DFT results

| formula | space group | system | theory | remark | result |
|---|---|---|---|---|---|
| ordered MgS₀.₅Te₀.₅ | R3m | - | PET-MAD-S 1.6 (machine-learned potential) | without LO-TO splitting | highest phonon wavenumber at q = 0 (without LO–TO splitting) 379 cm^-1 |
| ScIr₃C | Pm3̄m | - | GAM | - | density of states N(E) averaged over approximately E_F ± 0.2 eV 0.390 states/eV per atom |
| NaLaTe₂ | R3m | - | r²SCAN | - | average lattice thermal conductivity at 300 K 1.478 W/m·K; 300 K lattice thermal conductivity (LTC) transverse to the c axis 1.861 W/m·K; lattice contribution to the c-axis thermal conductivity at 300 K 0.712 W/m·K; average lattice thermal conductivity of the isotopically pure crystal at 300 K 1.485 W/m·K |
| In2GaP3 | I-4m2 | -2.25% biaxial strain in the (001) plane, other dimensions held | vdW-DF2 | - | strain energy E_s 9.586 meV atom⁻¹; average in-plane stress (tensile positive) -2.736 GPa |
| Sr₂ZnAl₃ | Cm | - | mBEEF | - | density of states N(E) averaged over approximately E_F ± 0.2 eV 0.378 states/eV per atom |
| HfTiNi₃W | R3m | - | GGA-PBEsol | - | density of states N(E) averaged over approximately E_F ± 0.4 eV 1.167 states/eV per atom; G_H 78.49 GPa; Hill-averaged Young's modulus 208.5 GPa; highest zone-center phonon frequency of the computed cell 343.3 cm^-1; ΔE_mix vs. F4̄3m HfTiNi₄ and F4̄3m HfTiW₄ 103.8 meV atom⁻¹; Voigt-Reuss-Hill Poisson ratio ν_VRH 0.328 |
| Ta₂NbN₃ | Cm | - | LDA | doubtful: it includes the strain energy of another functional's geometry | enthalpy of formation -1.57 eV atom⁻¹ |
| Ag₂HgBr₂I₂ | P1 | - | r²SCAN | - | longest Ag–X distance (X = first-shell neighbor) 2.837 angstrom |
| K₄Sr₄AsPBi₂ | I4mm | - | r²SCAN+SOC | - | volume 41.4 Å³/atom |
| Cd₃HgSTe₃ | Pm | - | r²SCAN | - | orientationally averaged effective hole mass (harmonic average) 0.176 m_e |
| K₃CuC₄N₄ | R3c | - | M06-SX | - | calculated bandgap energy 5.88 eV |
| PdAu₂Zn₂ | R3̄m | at 1.5 GPa | SevenNet-0 (machine-learned potential) | - | volume 15.7 Å³/atom |
| Sr₄SiGeO₈ | F222 | - | r²SCAN+D3(BJ)-ATM | doubtful | orientationally averaged effective hole mass (harmonic average) 2.299 m_e |
| Zn2In | Cmcm | - | LDA | - | calculated bandgap energy 0.00 eV |
| MnZn₅ | Cmmm | - | HSE | - | density of states N(E) averaged over approximately E_F ± 0.2 eV 0.293 states/eV per atom; spin polarization around the Fermi energy -6.15 %; largest local magnetic moment (spin contribution) 4.257 Bohr magnetons |
| Cs₂KNaOAt₂ | Immm | - | r²SCAN | - | highest zone-center phonon frequency of the computed cell 273.4 cm^-1 |
| magnesium orthovanadate (Mg₃V₂O₈) | Cmce | - | r²SCAN | - | volume 11.0 Å³/atom |
| IrAl₂ | Immm | - | r²SCAN | doubtful: it includes the strain energy of another functional's geometry | enthalpy of formation -0.85 eV atom⁻¹ |
| Cd₃Zn₂STe₄ | Cm | - | HISS | - | calculated smallest valence-to-conduction band gap at the same k-point 1.988 eV; orientationally averaged effective hole mass (harmonic average) 0.282 m_e |
| AlGa₃TiO₈ | Cm | - | GGA-PBEsol | - | volume 10.9 Å³/atom |
| ZrPd₅As | P4/mmm | - | PBEsol+DMFT | - | calculated bandgap energy 0.00 eV |
| FePbF6 | R-3 | - | GGA-PBEsol | - | lowest optical phonon frequency at Γ (imaginary shown as negative) 21.62 cm^-1 |
| Ta₂Pd | I4/mcm | - | PET-MAD-S 1.6 (machine-learned potential) | - | elastic Debye temperature θ_D 221.1 K |
| ordered NiGa₀.₅Al₀.₅ | Fm3̄m | - | SOGGA | - | volume 11.7 Å³/atom |
| WCo₂Ni | I4/mmm | - | r²SCAN | - | density of states N(E) averaged over approximately E_F ± 0.2 eV 1.046 states/eV per atom; mean Fermi speed 2.402 10⁵ m/s |
| LaZnAl | P4/nmm | - | HSE | - | calculated bandgap energy 0.00 eV |
| CaPdSi | P4/nmm | - | MACE-MPA-0 (machine-learned potential) | without LO-TO splitting | highest phonon wavenumber at q = 0 (without LO–TO splitting) 252 cm^-1 |
| Zr₃CuAu₂Ga₃Sn₃ | P1̄ | - | MACE-MPA-0 (machine-learned potential) | - | isotropic aggregate V_S 2.045 km s⁻¹; elastic Debye temperature θ_D 254.9 K |
| Zr₄RhIn | P4/mmm | - | r²SCAN | - | enthalpy of formation -0.45 eV atom⁻¹ |
| VTiB₂ | Amm2 | at 10 GPa | HSE | without LO-TO splitting | highest phonon wavenumber at q = 0 (without LO–TO splitting) 837 cm^-1 |
| Au3Ag | Pmm2 | - | r²SCAN | - | volume 17.5 Å³/atom |
| NbIrIn | P6̄2m | - | PET-OMat-S (machine-learned potential) | - | compression modulus 181 GPa |